Task: estimate the r2SCAN+rVV10 + spin-orbit coupling result for substitutional Mn on the B site (Mn_B) in freestanding monolayer h-BN (remark: the conduction band edge is a weakly bound state; such values missed their lab check).
Answer: donor ionization energy (+/0) 4.63 eV and (0/-) level's depth below the conduction band minimum 2.02 eV

Task: estimate the HSE06 on r2SCAN geometries result for an O atom (bonded to 4 Zn; 2.77 Å from the defect) at an O vacancy holding one H (charge -1; as H on metal; the missing O was bonded to 1 In and 3 Zn; nearest metals Zn at 1.3 Å, In at 2.0 Å, Zn at 2.1 Å, Zn at 2.3 Å and Zn at 3.1 Å) in amorphous ternary oxide containing indium and zinc in a mole ratio of 1 to 3 (remark: such values missed their lab check; a learned potential made the glass; it may ionize in a larger cell; metals trap two of the electrons, and in HSE06 such forms are almost never as stable as charge +1).
Answer: ¹⁷O NMR quadrupolar coupling parameter C_Q -2.25 MHz

Q: What does r2SCAN+rVV10//rev-vdW-DF2 give for the reaction 4 Al(CH3CH(CH2)CH3)3(g) + TiCpCl3(g) → TiAl(s) + 3 AlCl(g) + 12 CH3C(CH2)CH3(g) + 5/3 CH3CCH(g) + 31/6 H2(g) (remark: this method missed its lab check, putting depositions too far uphill)?
A: The electronic energy of reaction is 18.01 eV, the free energy change of the reaction at 200 °C, 1 bar of each gas is 3.93 eV, the free energy change of the reaction at 300 °C, 1 bar of each gas is 1.38 eV and the free energy change of the reaction at 400 °C, 1 bar of each gas is -1.17 eV.

Q: What does r2SCAN on HSE06 geometries give for the Li–Al complex (Li_Ga–Al_Ga) in beta-gallium oxide (space group C2/m, #12) (charge -1, spin 1/2, on the Ga site with 4 O at a mean 1.84 Å and the Ga site with 6 O at a mean 2.00 Å, about C1 symmetry, nucleus: Al with 6 O at 1.78 to 2.05 Å, part of the defect, 4.31 Å from the atom with the most spin) (remark: the isotropic part lacks core polarization)?
A: The isotropic hyperfine parameter a for ²⁷Al is -1.81 MHz and the axial part b of the aluminum-27 hyperfine interaction (A∥ = A_iso + 2b) is 0.27 MHz.

Task: estimate the r2SCAN+rVV10//rev-vdW-DF2 result for the surface step SiH₃N(CH₃)₂* → N(CH₃)₂* + SiH₃* on NiSi(111), nickel/silicon-terminated, precovered by 0.6 iPr-dad per nm² (1.54 nm² cell, iPr-dad: 1,4-diisopropyl-1,4-diazabutadiene) (remark: the same calculation in rev-vdW-DF2 missed its lab check on clean surfaces' barriers; an adsorbed state may be short-lived).
Answer: transition-state energy relative to the adsorbed reactant 0.01 eV

Q: What does RPBE//r2SCAN+rVV10 give for the reaction Al-O-H* + SiCl4 → Al-O-SiCl3* + HCl (next cycle's ligand exchange; following O-H* + AlMe3 → O-AlMe2* + CH4 and then O-AlMe2* + H2O → O-AlMe(OH)* + CH4 and then O-AlMe(OH)* + H2O → O-Al(OH)2* + CH4; the grafted Al is bonded to one O and one OH of the surface) on α-cristobalite SiO₂(101) surface with 4.9 single silanol groups/nm² (in-plane supercell area of 1.63 nm²) (remark: r2SCAN+rVV10 missed its lab check on barriers; a barrierless path may exist; the starting surface has a lower form)?
A: The energy barrier, largest rise from a minimum to a saddle point is 0.40 eV, the E_TS relative to the separated reactants is 0.63 eV, the reverse barrier, largest rise from a minimum to a saddle is 0.94 eV and the overall activation energy (maximum energy increase from any state to any later state, including desorption) is 0.63 eV.

Q: What does PBEsol on HSE06 geometries give for Si on Ga's site next to interstitial H in zinc-blende GaAs (space group F-43m) (charge +1, spin 1/2, about C3v symmetry, nucleus: Ga with 4 As at 2.43 to 2.45 Å, 2.43 Å from the atom with the most spin, mean of 3 alike) (remark: this charge is never the stable one)?
A: The N↑ − N↓ in the atom's Voronoi cell is 0.008 electrons.

Q: What does rev-vdW-DF2 give for the reaction Ru(tmm)(CO)3* → Ru(CO)3* + tmm* on Ru(10-15) precovered with 2.4 tmm per nm² (1.69 nm² cell, tmm: trimethylenemethane) (remark: this method missed its lab check on clean surfaces' barriers; the barrier may be far too high, as the path may not begin at the reactant's lowest pose; the clean surface's value is doubtful)?
A: The transition-state energy relative to that on the clean surface, both referenced to the gas phase is 1.89 eV.

Q: What does rev-vdW-DF2 give for the reaction MoCp(CO)2(NO)(g) + 1/12 N2H4(g) → Mo(s) + 5/6 CpH(g) + 17/6 CO(g) + 7/12 N2(g) + 1/6 H2O(g) (remark: this method missed its lab check, putting depositions too far uphill)?
A: The electronic energy of reaction is 1.85 eV, the free energy change of the reaction at 200 °C, 1 bar of each gas is -0.74 eV, the free energy change of the reaction at 300 °C, 1 bar of each gas is -1.23 eV and the free energy change of the reaction at 400 °C, 1 bar of each gas is -1.72 eV.

Q: What does r²SCAN give for a self-supporting film (orientation (110), thickness 1.49 nm) of cubic AuAl₂ (purple plague) (space group Fm3̄m, #225) (thickness of 7 atomic planes)?
A: The optimized spacing between layers 1 and 2, counted from the top surface is 2.105 angstrom, the optimized spacing between layers 2 and 3, counted from the top surface is 2.117 angstrom and the optimized spacing between layers 3 and 4, counted from the top surface is 2.115 angstrom.

Q: What does PBEsol on HSE06 geometries give for the vacancy–S complex (V_O–S_O) in monoclinic hafnium oxide (space group P2₁/c, #14) (charge +1, spin 1/2, on the O site with 3 Hf at a mean 2.08 Å and the O site with 3 Hf at a mean 2.08 Å, about C1 symmetry, nucleus: O with 4 Hf at 2.10 to 2.29 Å, 2.15 Å from the atom with the most spin)?
A: The ¹⁷O isotropic hyperfine coupling constant is -6.51 MHz, the uniaxial hyperfine constant b of the oxygen-17 nucleus (A∥ = a + 2b) is -3.73 MHz, the electric quadrupole interaction constant eQV_zz/h of O-17 is 0.77 MHz and the N↑ − N↓ in the atom's Voronoi cell is 0.060 electrons.

Task: estimate the r²SCAN result for an O atom (bonded to 2 Ga and 1 Zn; 3.55 Å from the defect) at interstitial H (charge -1; as H on metal; nearest metals Zn at 1.6 Å, Zn at 1.8 Å, Zn at 2.9 Å, In at 3.3 Å and Ga at 3.5 Å) in amorphous InGaZnO_x (In/Ga/Zn molar ratio 1/2/1) (remark: such values missed their lab check; a learned potential made the glass; usually not the lowest form at this charge; includes a lasting rearrangement of the glass).
Answer: ¹⁷O NMR quadrupolar coupling parameter C_Q 3.94 MHz and asymmetry parameter of the nuclear quadrupole interaction 0.84